crystal & system & theory & remark & reaction barrier measured from the adsorbed reactant [eV] \\
\hline
the reaction Mo((CH3)3CN)2(N(CH3)2)2* → Mo((CH3)3CN)2(CH3NCH2)(N(CH3)2)* + H* on Mo(110) precovered with 9.1 NH per nm² & 1.75 nm² cell & optB88-vdW//rev-vdW-DF2 & the same calculation in rev-vdW-DF2 missed its lab check on clean surfaces' barriers; it may split as it lands; the layer rearranges into a higher form than its reference, and a lower one may exist & 1.13 \\